r2SCAN+rVV10 shifted to the HSE06 gap predicts that Ag2SSeSr (I4cm, #108) has a calculated absorption onset relative to the band gap of 0.08 eV, an energy at which direct absorption first reaches 10 per micrometre of 3.16 eV, an α_dir(589 nm) of 2.4 per μm and an ideal solar conversion efficiency of a 0.5 micron thick PV cell without phonon-assisted absorption of 23.4 %.
r2SCAN shifted to the HSE06 gap predicts that ClCs8Ga11 (R-3c, #167) has a calculated absorption onset relative to the band gap of 0.10 eV, an energy at which direct absorption first reaches 10 per micrometre of 1.73 eV, an α_dir(589 nm) of 42 per μm and an ideal solar conversion efficiency of a 0.5 micron thick PV cell without phonon-assisted absorption of 30.1 %.
r2SCAN+rVV10 shifted to the HSE06 gap predicts that Ag2ClHS (P4mm, #99) has a calculated absorption onset relative to the band gap of 1.61 eV, an energy at which direct absorption first reaches 10 per micrometre of 4.21 eV, an α_dir(589 nm) of 0.00 per μm and an ideal solar conversion efficiency of a 0.5 micron thick PV cell without phonon-assisted absorption of 0.0 %.
r2SCAN+U+rVV10 shifted to the HSE06 gap gives Cl6Fe2Na (C2, #5) a calculated absorption onset relative to the band gap of 0.82 eV, an energy at which direct absorption first reaches 10 per micrometre of 3.30 eV, an α_dir(589 nm) of 0.55 per μm and an ideal solar conversion efficiency of a 0.5 micron thick PV cell without phonon-assisted absorption of 9.3 %.
r2SCAN+rVV10 shifted to the HSE06 gap gives BiCs5O (Immm, #71) a calculated absorption onset relative to the band gap of 0.36 eV, an energy at which direct absorption first reaches 10 per micrometre of 1.76 eV, an α_dir(589 nm) of 9.8 per μm and an ideal solar conversion efficiency of a 0.5 micron thick PV cell without phonon-assisted absorption of 18.7 %.
r2SCAN+rVV10 shifted to the HSE06 gap gives CuS3Ta (P21/m, #11) a calculated absorption onset relative to the band gap of 0.15 eV, an energy at which direct absorption first reaches 10 per micrometre of 1.35 eV, an α_dir(589 nm) of 17 per μm and an ideal solar conversion efficiency of a 0.5 micron thick PV cell without phonon-assisted absorption of 24.4 %.
r2SCAN shifted to the HSE06 gap with spin–orbit coupling gives Cs2NpO5Rb (Immm, #71) a calculated absorption onset relative to the band gap of 0.22 eV, an energy at which direct absorption first reaches 10 per micrometre of 4.05 eV, an α_dir(589 nm) of 0.00 per μm and an ideal solar conversion efficiency of a 0.5 micron thick PV cell without phonon-assisted absorption of 5.9 %.
r2SCAN shifted to the HSE06 gap predicts that Bi4O4Se3 (Amm2, #38) has a calculated absorption onset relative to the band gap of 0.91 eV, an energy at which direct absorption first reaches 10 per micrometre of 2.41 eV, an α_dir(589 nm) of 0.48 per μm and an ideal solar conversion efficiency of a 0.5 micron thick PV cell without phonon-assisted absorption of 11.3 %.
r2SCAN shifted to the HSE06 gap predicts that GdLiS3Sr (C2/m, #12) has a calculated absorption onset relative to the band gap of 0.47 eV, an energy at which direct absorption first reaches 10 per micrometre of 3.67 eV, an α_dir(589 nm) of 0.00 per μm and an ideal solar conversion efficiency of a 0.5 micron thick PV cell without phonon-assisted absorption of 3.8 %.
r2SCAN+rVV10 shifted to the HSE06 gap predicts that CeI6Na2 (R-3, #148) has a calculated absorption onset relative to the band gap of 0.36 eV, an energy at which direct absorption first reaches 10 per micrometre of 2.36 eV, an α_dir(589 nm) of 0.018 per μm and an ideal solar conversion efficiency of a 0.5 micron thick PV cell without phonon-assisted absorption of 14.5 %.
r2SCAN+rVV10 shifted to the HSE06 gap predicts that Bi3K3S8Ti (R-3m, #166) has a calculated absorption onset relative to the band gap of 0.00 eV, an energy at which direct absorption first reaches 10 per micrometre of 2.02 eV and an ideal solar conversion efficiency of a 0.5 micron thick PV cell without phonon-assisted absorption of 22.5 %.
r2SCAN+rVV10 shifted to the HSE06 gap gives BaAs2Se4 (Cc) a calculated absorption onset relative to the band gap of 0.18 eV, an energy at which direct absorption first reaches 10 per micrometre of 2.23 eV, an α_dir(589 nm) of 2.8 per μm and an ideal solar conversion efficiency of a 0.5 micron thick PV cell without phonon-assisted absorption of 19.4 %.
r2SCAN shifted to the HSE06 gap gives MnN3NaPa (C2/m, #12) a calculated absorption onset relative to the band gap of 0.13 eV, an energy at which direct absorption first reaches 10 per micrometre of 2.50 eV, an α_dir(589 nm) of 5.5 per μm and an ideal solar conversion efficiency of a 0.5 micron thick PV cell without phonon-assisted absorption of 27.0 %.
r2SCAN shifted to the HSE06 gap predicts that Ba2NiH6 (Cmce) has a calculated absorption onset relative to the band gap of 0.01 eV, an energy at which direct absorption first reaches 10 per micrometre of 2.75 eV, an α_dir(589 nm) of 0.00 per μm and an ideal solar conversion efficiency of a 0.5 micron thick PV cell without phonon-assisted absorption of 8.8 %.
r2SCAN shifted to the HSE06 gap gives AuCrSe2 (R-3m, #166) a calculated absorption onset relative to the band gap of 0.90 eV, an energy at which direct absorption first reaches 10 per micrometre of 2.24 eV, an α_dir(589 nm) of 1.6 per μm and an ideal solar conversion efficiency of a 0.5 micron thick PV cell without phonon-assisted absorption of 10.2 %.
r2SCAN shifted to the HSE06 gap with spin–orbit coupling gives C12H14BiBr5N2 (P21, #4) a calculated absorption onset relative to the band gap of 0.01 eV, an energy at which direct absorption first reaches 10 per micrometre of 2.11 eV and an ideal solar conversion efficiency of a 0.5 micron thick PV cell without phonon-assisted absorption of 20.4 %.
r2SCAN+rVV10 shifted to the HSE06 gap predicts that In4S3 (Pnnm, #58) has a calculated absorption onset relative to the band gap of 0.04 eV, an energy at which direct absorption first reaches 10 per micrometre of 1.98 eV, an α_dir(589 nm) of 13 per μm and an ideal solar conversion efficiency of a 0.5 micron thick PV cell without phonon-assisted absorption of 28.1 %.
r2SCAN+U shifted to the HSE06 gap predicts that Ba2NdMoO6 (C2/m) (remark: 4f levels left out) has a calculated absorption onset relative to the band gap of 1.82 eV, an energy at which direct absorption first reaches 10 per micrometre of 3.14 eV, an α_dir(589 nm) of 0.26 per μm and an ideal solar conversion efficiency of a 0.5 micron thick PV cell without phonon-assisted absorption of 7.2 %.
r2SCAN+rVV10 shifted to the HSE06 gap gives Ca3GaAs3 (Cmce) a calculated absorption onset relative to the band gap of 0.64 eV, an energy at which direct absorption first reaches 10 per micrometre of 2.26 eV, an α_dir(589 nm) of 4.1 per μm and an ideal solar conversion efficiency of a 0.5 micron thick PV cell without phonon-assisted absorption of 18.2 %.
r2SCAN shifted to the HSE06 gap gives Pd3Rb2S6U (Fmmm, #69) a calculated absorption onset relative to the band gap of 0.11 eV, an energy at which direct absorption first reaches 10 per micrometre of 1.82 eV, an α_dir(589 nm) of 4.0 per μm and an ideal solar conversion efficiency of a 0.5 micron thick PV cell without phonon-assisted absorption of 22.5 %.
r2SCAN shifted to the HSE06 gap predicts that InNi2SbZr2 (I-42d, #122) has a calculated absorption onset relative to the band gap of 0.08 eV, an energy at which direct absorption first reaches 10 per micrometre of 1.24 eV, an α_dir(589 nm) of 48 per μm and an ideal solar conversion efficiency of a 0.5 micron thick PV cell without phonon-assisted absorption of 17.1 %.
r2SCAN shifted to the HSE06 gap predicts that AgPtAsS2 (Cmc21) has a calculated absorption onset relative to the band gap of 0.43 eV, an energy at which direct absorption first reaches 10 per micrometre of 1.51 eV, an α_dir(589 nm) of 34 per μm and an ideal solar conversion efficiency of a 0.5 micron thick PV cell without phonon-assisted absorption of 16.5 %.
r2SCAN shifted to the HSE06 gap gives P10Si7Sr (P1, #1) a calculated absorption onset relative to the band gap of 0.34 eV, an energy at which direct absorption first reaches 10 per micrometre of 2.56 eV, an α_dir(589 nm) of 4.1 per μm and an ideal solar conversion efficiency of a 0.5 micron thick PV cell without phonon-assisted absorption of 22.5 %.
r2SCAN shifted to the HSE06 gap predicts that Li4S8Sn3 (R-3m, #166) has a calculated absorption onset relative to the band gap of 0.71 eV, an energy at which direct absorption first reaches 10 per micrometre of 3.45 eV, an α_dir(589 nm) of 0.058 per μm and an ideal solar conversion efficiency of a 0.5 micron thick PV cell without phonon-assisted absorption of 10.0 %.
r2SCAN+rVV10 shifted to the HSE06 gap predicts that Cl7In3Zr (Cm, #8) has a calculated absorption onset relative to the band gap of 0.09 eV, an energy at which direct absorption first reaches 10 per micrometre of 3.01 eV, an α_dir(589 nm) of 0.00 per μm and an ideal solar conversion efficiency of a 0.5 micron thick PV cell without phonon-assisted absorption of 9.7 %.
r2SCAN shifted to the HSE06 gap gives CsNpO6Os (Imma, #74) a calculated absorption onset relative to the band gap of 0.11 eV, an energy at which direct absorption first reaches 10 per micrometre of 1.79 eV and an ideal solar conversion efficiency of a 0.5 micron thick PV cell without phonon-assisted absorption of 27.5 %.
r2SCAN+rVV10 shifted to the HSE06 gap gives C12H10CuN6S2 (C2/c, #15) a calculated absorption onset relative to the band gap of 0.01 eV, an energy at which direct absorption first reaches 10 per micrometre of 3.37 eV, an α_dir(589 nm) of 0.00 per μm and an ideal solar conversion efficiency of a 0.5 micron thick PV cell without phonon-assisted absorption of 13.0 %.
r2SCAN+rVV10 shifted to the HSE06 gap predicts that I4N2Rb5 (P2/m, #10) has a calculated absorption onset relative to the band gap of 1.16 eV, an energy at which direct absorption first reaches 10 per micrometre of 5.86 eV, an α_dir(589 nm) of 0.051 per μm and an ideal solar conversion efficiency of a 0.5 micron thick PV cell without phonon-assisted absorption of 5.2 %.
r2SCAN+rVV10 shifted to the HSE06 gap predicts that PtSeS (P21/m) has a calculated absorption onset relative to the band gap of 0.53 eV, an energy at which direct absorption first reaches 10 per micrometre of 1.66 eV, an α_dir(589 nm) of 44 per μm and an ideal solar conversion efficiency of a 0.5 micron thick PV cell without phonon-assisted absorption of 14.2 %.
r2SCAN+rVV10 shifted to the HSE06 gap gives MnS6Ta2 (P-1, #2) a calculated absorption onset relative to the band gap of 0.05 eV, an energy at which direct absorption first reaches 10 per micrometre of 1.58 eV, an α_dir(589 nm) of 24 per μm and an ideal solar conversion efficiency of a 0.5 micron thick PV cell without phonon-assisted absorption of 23.8 %.
r2SCAN shifted to the HSE06 gap predicts that Li2OPY (P4/mmm, #123) has a calculated absorption onset relative to the band gap of 0.00 eV, an energy at which direct absorption first reaches 10 per micrometre of 0.67 eV, an α_dir(589 nm) of 13 per μm and an ideal solar conversion efficiency of a 0.5 micron thick PV cell without phonon-assisted absorption of 17.5 %.
r2SCAN shifted to the HSE06 gap gives Ag4CdS7Si2 (Cc, #9) a calculated absorption onset relative to the band gap of 0.39 eV, an energy at which direct absorption first reaches 10 per micrometre of 3.66 eV, an α_dir(589 nm) of 0.00 per μm and an ideal solar conversion efficiency of a 0.5 micron thick PV cell without phonon-assisted absorption of 6.5 %.